DFT results

| Formula | Space group | System | Functional | Remark | Highest phonon wavenumber at q = 0 (without LO–TO splitting) [cm-1] |
|---|---|---|---|---|---|
| tetragonal CsKRb$_{2}$Li$_{4}$Te$_{4}$ | I4mm | +1.5% (001) biaxial strain | DFT-r2SCAN | without LO-TO splitting | 312 |